Relaxed structures from a DFT study of an In vacancy near the interface of Al2O3 on cation-terminated In0.5Ga0.5As(001)

They can include metastable forms and reference structures, such as a clean host or a free molecule. Learned potentials proposed many of the starting structures, and made any amorphous part.

A periodic cell (Al116As96Ga56H4In55O196, charge +1), relaxed in HSE06:
523
Lattice="11.849 11.7451 0 -11.849 11.7451 0 0.4268 0.5867 31.418" pbc="T T T"
In -5.396 5.773 0.047
In -5.217 17.423 0.02
In 0.556 11.842 0.109
Ga -2.718 14.883 0.067
Ga -2.872 3.307 0.22
O -3.878 10.626 0.16
Ga 2.696 15.095 0.231
In -0.34 18.407 0.208
In -0.429 6.652 0.254
O 8.177 10.669 0.283
Ga 3.121 3.296 0.384
In -5.642 11.855 0.438
In 6.237 11.718 0.561
Ga -8.951 9.323 0.738
Ga 2.958 9.133 0.869
Ga -2.819 9.277 0.867
Ga 9.278 9.329 0.991
As 4.323 16.617 1.512
As 4.579 4.825 1.636
As -1.554 16.508 1.605
As -1.605 4.81 1.705
As -10.096 13.389 1.707
As -4.132 13.561 1.668
As 7.486 13.662 1.732
As -4.19 19.25 1.722
As 1.563 7.446 1.829
As -4.29 7.505 1.782
As 1.726 13.445 1.833
As 1.449 19.459 1.808
As -7.384 10.667 1.943
As -1.239 10.77 1.904
As 4.453 10.603 2.045
In -0.461 21.071 2.904
In 0.05 3.201 2.973
In -5.84 14.973 3.134
In 0.053 14.998 3.088
In 5.779 15.13 3.135
Ga 3.006 17.987 3.141
Ga 3.104 6.07 3.223
In 6.022 8.896 3.241
Ga -2.786 12.103 3.236
Ga -2.945 6.142 3.313
In -5.85 9.004 3.268
In 0.126 9.102 3.331
Ga -2.934 17.811 3.265
Ga -8.894 12.019 3.358
Ga 3.02 12.109 3.412
Ga 8.611 12.394 3.497
As 1.671 4.57 4.587
As -10.407 10.479 4.55
As -4.211 10.557 4.626
As 1.671 16.444 4.592
As -1.543 19.361 4.644
As -1.507 1.862 4.675
As -4.356 4.674 4.695
As -1.527 7.616 4.719
As 4.363 7.579 4.741
As -7.538 7.654 4.701
As 7.593 10.498 4.661
As -7.428 13.51 4.667
As -1.505 13.605 4.705
As -4.284 16.358 4.722
As 1.711 10.548 4.803
As 4.426 13.584 4.758
In 0.048 0.277 6.125
Ga 3.039 3.192 6.144
In 0.115 6.104 6.09
Ga -8.962 9.115 6.108
In -5.838 11.997 6.114
In 0.083 17.912 6.089
Ga -2.943 3.266 6.179
In 5.996 6.112 6.175
In -5.905 6.193 6.161
Ga 8.99 9.046 6.171
Ga -2.891 9.11 6.16
Ga 3.054 9.08 6.237
In 6.002 12.024 6.162
In 0.058 12.071 6.155
Ga -2.894 14.964 6.213
Ga 2.995 15.023 6.168
As 1.646 1.741 7.6
As -1.519 4.703 7.604
As 4.383 4.661 7.627
As 1.661 7.582 7.624
As 7.572 7.623 7.629
As -4.285 7.653 7.614
As -7.512 10.565 7.552
As -1.526 10.577 7.617
As 10.309 10.568 7.614
As -4.27 13.463 7.633
As 1.658 13.525 7.633
As 7.597 13.486 7.636
As -1.509 16.46 7.614
As 4.376 16.46 7.636
As 1.628 19.365 7.625
As 4.426 10.565 7.658
In 0.053 3.206 9.084
Ga 3.033 6.13 9.096
Ga -2.895 6.178 9.069
In -5.917 9.11 9.063
In 0.053 9.078 9.069
In 5.998 9.082 9.131
Ga -8.829 12.025 9.074
Ga -2.897 12.012 9.11
Ga 3.032 12.049 9.096
Ga 8.962 12.017 9.114
In -5.857 14.949 9.097
In 0.053 14.977 9.109
In 5.986 14.979 9.085
Ga -2.882 17.907 9.088
Ga 3.017 17.918 9.098
In 0.038 20.836 9.093
As -4.246 4.705 10.541
As -4.283 10.535 10.548
As -10.21 10.563 10.543
As 1.645 10.556 10.532
As -4.253 16.442 10.55
As 1.639 4.694 10.552
As -1.52 7.606 10.561
As 4.406 7.58 10.571
As 7.602 10.545 10.582
As -7.464 13.491 10.554
As -1.524 13.483 10.576
As 4.404 13.511 10.562
As 10.334 13.481 10.578
As 1.647 16.463 10.563
As -1.524 19.353 10.58
As 4.4 19.35 10.568
Ga -2.874 3.246 12.016
Ga 3.012 3.232 12
Ga -2.917 9.05 12.018
Ga 2.993 9.052 11.974
Ga 8.952 9.053 12.048
In -5.825 12.056 12.016
In 6.035 12.065 12.023
Ga -2.879 14.985 12.021
Ga 3.022 14.995 12.002
Ga 2.988 20.808 11.981
In -5.816 6.165 12.057
In 0.075 6.154 12.071
In 6.032 6.151 12.075
In 0.073 12.009 12.057
In 11.924 12.013 12.072
In 0.079 17.909 12.084
As -7.465 10.527 13.366
As 4.392 10.522 13.356
As 1.639 1.824 13.494
As -1.496 4.659 13.545
As 4.399 4.664 13.486
As 1.651 7.646 13.546
As -1.552 10.501 13.481
As 10.311 10.506 13.506
As -4.247 13.558 13.488
As 1.648 13.564 13.475
As 7.619 13.563 13.491
As -1.497 16.405 13.54
As 4.418 16.418 13.483
As -4.207 7.588 13.573
As -4.209 19.335 13.582
As 1.657 19.398 13.555
Ga -8.785 12.03 14.775
Ga 3.073 12.028 14.764
Ga 3.04 6.125 14.949
In -5.868 9.149 14.882
In 5.981 9.155 14.89
Ga -2.876 12.043 14.892
Ga 8.986 12.053 14.909
Ga 3.057 17.877 14.942
In -0.059 9.005 15.044
In -5.894 14.95 15.004
In 5.972 14.957 15.004
In 0.072 3.234 15.104
Ga -2.831 6.077 15.081
In 0.082 14.978 15.082
Ga -2.829 17.821 15.077
In -0.044 20.755 15.06
As -10.259 10.712 16.23
As 1.589 10.705 16.206
As -4.407 10.767 16.311
As 7.455 10.769 16.318
As 4.531 13.221 16.337
As 4.5 7.577 16.375
As -7.349 13.236 16.351
As 4.508 19.322 16.379
As 1.749 4.711 16.512
As 10.375 13.349 16.51
As -1.483 13.356 16.475
As -4.216 16.293 16.523
As 7.644 16.288 16.539
As 1.777 16.44 16.483
As -1.453 7.45 16.684
As -1.447 19.191 16.679
Ga 2.897 9.062 17.406
Ga 2.907 20.81 17.414
Ga -3.097 9.108 17.495
Ga 8.775 9.116 17.501
Ga 3.099 14.652 17.643
Ga -8.79 14.661 17.664
In -5.436 6.446 17.803
In 6.416 6.455 17.793
In -11.424 12.244 18.04
In 0.418 12.259 17.989
Ga -2.982 14.575 17.999
Ga 8.882 14.573 18.035
O 1.538 8.008 18.168
O 1.556 19.742 18.162
In 0.509 6.194 18.349
In -5.758 12.142 18.287
In 6.124 12.147 18.299
In 0.525 17.932 18.292
O -4.471 8.161 18.394
O 7.391 8.166 18.382
O 1.614 2.127 18.627
O 1.641 13.864 18.581
O -3.996 13.244 18.923
O 7.883 13.236 18.97
O -7.507 15.084 18.962
O 4.366 15.077 18.958
H -2.211 15.459 19.022
H -2.21 3.719 19.061
O -9.009 10.029 19.093
O 2.852 10.031 19.084
O -3.078 10.149 19.12
O 8.782 10.159 19.131
O 3.369 6.012 19.537
O 3.4 17.758 19.522
Al 1.395 9.005 19.594
O -7.479 12.452 19.621
O 4.398 12.456 19.615
Al 1.391 20.722 19.598
O -6.097 10.257 19.684
O 5.768 10.261 19.677
O 0.721 4.603 19.804
Al 4.592 4.845 19.805
Al -4.609 9.293 19.763
Al 7.251 9.295 19.752
O 0.749 16.356 19.751
Al 4.608 16.579 19.808
O -5.769 17.584 19.783
O 6.098 17.569 19.796
O -0.307 21.084 19.826
O -0.304 9.331 19.859
O -0.164 11.752 19.911
O 11.696 11.766 19.978
Al 1.169 2.946 20.128
Al -1.627 10.624 20.117
Al 10.231 10.632 20.143
Al 4.083 10.797 20.142
Al 1.193 14.695 20.069
Al -7.782 10.792 20.153
O -0.032 6.942 20.485
O 0.005 18.706 20.461
Al -7.444 14.004 20.587
Al 4.43 13.999 20.594
Al -3.791 13.221 20.739
Al 8.075 13.228 20.793
O -0.33 14.224 20.832
O -0.334 2.483 20.946
O 2.308 8.329 20.948
O -5.537 13.961 20.908
O 6.337 13.978 20.93
O 2.336 20.072 20.947
Al 3.12 6.812 21.017
Al 3.134 18.549 21.005
O 2.639 2.92 21.108
O -2.226 12.228 21.095
O 2.639 14.661 21.086
O -4.621 8.204 21.201
O 7.242 8.208 21.181
O 9.632 12.219 21.166
Al 0.501 17.248 21.23
Al 0.477 5.502 21.281
Al -0.795 8.337 21.349
Al -0.788 20.079 21.329
Al -5.606 6.698 21.363
Al 6.248 6.712 21.351
O -2.219 9.533 21.408
O -7.065 15.776 21.389
O 4.777 15.769 21.396
O -2.194 21.267 21.412
O -3.232 14.834 21.494
Al -0.362 12.554 21.59
O 8.643 14.826 21.583
Al 11.493 12.546 21.67
O -8.63 10.648 21.811
O 3.234 10.637 21.787
O -4.451 11.94 21.909
Al -1.504 15.001 21.945
Al -5.083 15.44 21.91
Al 6.789 15.431 21.946
O 2.149 5.665 22.023
O 4.598 6.913 21.979
O 7.403 11.967 21.974
O 2.158 17.389 21.99
O 4.593 18.637 21.989
Al -1.484 3.26 22.081
O 4.36 12.95 22.194
O -7.503 12.97 22.198
O -0.851 16.636 22.203
O -0.843 4.904 22.307
Al 3.121 4.078 22.449
O 1.294 12.666 22.39
Al 3.107 15.809 22.429
O -4.877 17.186 22.356
O 6.981 17.18 22.373
O -1.912 7.389 22.473
Al -3.312 8.547 22.492
O 0.391 9.039 22.533
Al 2.209 9.265 22.462
O -10.584 12.681 22.5
O -1.902 19.121 22.459
Al -3.3 20.301 22.48
O 0.394 20.811 22.488
Al 2.206 20.997 22.467
Al -5.81 12.854 22.587
Al 6.032 12.85 22.652
Al -2.808 11.485 22.782
Al -8.941 12.145 22.826
Al 2.92 12.11 22.824
Al 9.032 11.519 22.86
O -0.922 11.43 22.988
O 10.919 11.445 23.098
O -0.792 14.094 23.289
O -0.749 2.352 23.437
O -5.271 14.452 23.357
O 6.558 14.453 23.399
Al -1.558 17.729 23.446
Al -1.54 6.057 23.535
O 1.684 3.749 23.614
O 2.988 8.138 23.603
O 1.647 15.477 23.596
O 2.909 19.791 23.605
O 4.213 4.754 23.723
O -3.249 9.965 23.656
O 8.56 9.971 23.652
O 4.178 16.456 23.729
Al 3.912 6.588 23.788
O -4.185 7.686 23.845
Al 0.009 10.224 23.811
Al 1.063 13.798 23.788
Al 3.862 18.265 23.795
O -4.191 19.431 23.798
Al 0.003 21.925 23.834
O -2.936 12.894 23.935
Al 1.094 2.08 23.962
O 8.918 12.941 24.007
Al -4.56 5.992 24.07
O 1.841 10.33 24.057
Al -4.558 17.743 24.057
O 1.833 21.998 24.085
O -2.877 16.902 24.238
O -2.859 5.192 24.298
O -5.61 12.213 24.339
O -0.038 6.407 24.434
O 6.241 12.217 24.426
O -9.041 13.014 24.399
O 2.846 12.998 24.381
O -0.105 18.067 24.443
Al 1.279 5.185 24.637
Al -4.437 13.513 24.564
Al 7.398 13.537 24.625
O 5.38 6.835 24.723
Al 1.207 16.834 24.704
O 5.371 18.532 24.672
Al -1.499 13.437 24.922
Al 10.369 13.486 25.03
Al -3.607 8.948 25.089
Al 8.189 8.921 25.075
Al 2.465 8.97 25.072
Al 2.413 20.626 25.074
O -0.935 21.123 25.084
O 2.697 6.066 25.186
O -0.788 9.582 25.24
O 0.283 13.195 25.247
Al 5.098 16.291 25.234
O 2.629 17.708 25.235
Al -6.76 16.339 25.256
O -5.017 16.524 25.261
O 6.839 16.503 25.259
O -5.454 9.541 25.362
O 6.393 9.54 25.406
O -2.314 7.587 25.54
O 0.334 1.82 25.613
O -2.46 19.248 25.625
Al -0.392 7.794 25.71
Al -3.291 15.894 25.74
Al -0.557 19.436 25.665
Al -3.269 4.163 25.782
Al -6.38 8.129 25.817
Al -5.722 11.227 25.789
O -1.586 15.113 25.831
O -1.594 3.393 25.922
Al 5.448 8.156 25.916
Al 6.152 11.22 25.894
Al 3.754 13.138 25.903
Al -8.12 13.178 25.894
O -3.97 14.25 26.032
O 4.684 14.701 25.99
O -7.231 14.759 26.019
O 7.872 14.267 26.104
O 1.198 4.389 26.216
O 1.293 8.358 26.203
O 3.777 8.759 26.212
O 3.758 20.329 26.16
O -2.063 12.253 26.283
O 9.772 12.262 26.322
O 1.087 15.982 26.27
O 1.183 20.168 26.274
O 0.246 22.816 26.424
Al 10.283 10.495 26.544
O -7.238 11.752 26.47
O 8.609 9.739 26.644
O 4.652 11.771 26.588
O -3.227 9.698 26.698
Al -1.53 10.517 26.703
Al 0.802 12.78 26.839
Al -0.085 3.38 26.901
Al 2.681 5.251 26.912
O 4.548 5.347 26.881
O 4.563 17.049 26.858
Al -2.436 6.687 27.048
Al 2.664 16.731 26.971
O -0.682 6.591 27.055
O -5.264 7.507 27.079
O 6.602 7.481 27.127
O 0.269 11.18 27.084
Al -0.374 15.392 27.094
O -0.728 18.268 27.051
Al -2.509 18.393 27.147
O -4.835 11.999 27.167
Al -11.057 12.555 27.198
O -9.394 13.236 27.15
O 2.463 13.16 27.154
O -3.188 5.132 27.286
O 7.02 12.032 27.276
O -3.178 16.794 27.31
Al -3.358 13.033 27.371
Al 8.49 13.032 27.388
Al 2.765 19.595 27.543
Al 2.645 8.144 27.589
Al 0.761 21.66 27.678
Al -7.041 15.349 27.792
Al 4.903 15.379 27.752
O 1.95 6.518 27.949
O -0.228 13.802 27.885
O 1.95 18.066 27.904
Al -4.23 8.864 28.046
O -0.906 21.228 28.004
O -0.271 2 28.073
Al 5.61 6.325 28.136
Al 7.706 8.941 28.057
Al 5.644 18.101 28.129
O -0.984 9.442 28.219
O 3.154 15.485 28.196
O 3.064 3.967 28.271
Al 0.295 6.153 28.409
O 4.204 7.568 28.402
O -5.843 9.785 28.436
Al -6.261 11.844 28.361
Al 5.537 12.067 28.448
Al 0.291 17.936 28.422
O 4.238 19.19 28.424
O -2.982 7.491 28.456
O 6.111 9.728 28.5
O -6.939 13.725 28.46
O 5.01 13.816 28.519
O -3.2 14.393 28.542
O 8.736 14.553 28.526
O -5.657 16.332 28.519
O 6.238 16.413 28.529
O -2.927 19.315 28.524
O 0.313 4.395 28.614
Al 0.414 10.393 28.618
O -10.566 11.412 28.649
O 2.09 20.86 28.551
O 2.019 9.546 28.692
Al -8.588 13.158 28.713
Al -3.91 15.941 28.745
O -0.055 16.227 28.679
O -2.5 12.071 28.827
Al 3.163 13.65 28.778
Al 7.978 16.121 28.775
O 9.38 12.274 28.946
O -7.917 11.589 29.09
O 3.827 11.881 29.211
Al 10.217 13.802 29.241
Al -1.126 13.074 29.257
Al -1.846 8.468 29.438
Al 5.24 8.547 29.436
Al -6.764 8.639 29.422
O 8.62 9.681 29.446
Al -1.702 20.369 29.389
Al 1.773 3.844 29.49
O -3.397 9.532 29.505
Al -9.199 10.503 29.518
O -0.337 18.992 29.62
O -0.424 7.089 29.673
O 6.197 7.086 29.774
O -5.627 7.274 29.756
Al 3.085 10.463 29.786
Al -3.636 11.196 29.828
O 0.007 11.725 29.759
O -5.197 12.03 29.833
Al 8.333 11.291 29.927
O 6.694 12.012 29.942
O -9.763 13.786 29.938
O 1.783 13.848 29.925
Al 0.693 15.256 30.003
O -3.53 16.492 30.442
O -3.635 4.875 30.503
O -7.962 9.37 30.481
O -0.914 14.405 30.543
O 4.218 9.345 30.6
H 4.186 15.033 30.704
O -1.346 2.77 30.771
O 2.135 4.674 30.944
H -7.27 14.763 30.972
O 1.52 16.388 31.04
O -1.225 20.708 31.124
O -1.375 8.81 31.151
O -9.681 11.203 31.176
As -10.674 12.714 31.167
O 2.201 10.762 31.271
